Calculated properties

AlAs in F-43m, (110) biaxial tension, equal in-plane strains, zero out-of-plane normal stress; GGA-PBEsol; average biaxial true stress at 12% equibiaxial strain 12.2 GPa; average biaxial true stress at 14% equibiaxial strain 13.0 GPa; average biaxial true stress at 16% equibiaxial strain 13.4 GPa; average biaxial true stress at 18% equibiaxial strain 13.5 GPa; average biaxial true stress at 20% equibiaxial strain 13.4 GPa; average biaxial true stress at 22% equibiaxial strain 13.0 GPa
ZnO in P63mc, wurtzite structure, in biaxial tension in (0001), equal strains in the plane, free along its normal; RPBE; average biaxial true stress at 0.8% equibiaxial strain 1.58 GPa; average biaxial true stress at 2% equibiaxial strain 3.80 GPa; average biaxial true stress at 4% equibiaxial strain 7.06 GPa; average biaxial true stress at 6% equibiaxial strain 9.69 GPa; average biaxial true stress at 7.6% equibiaxial strain 10.9 GPa; average biaxial true stress at 8% equibiaxial strain 11.0 GPa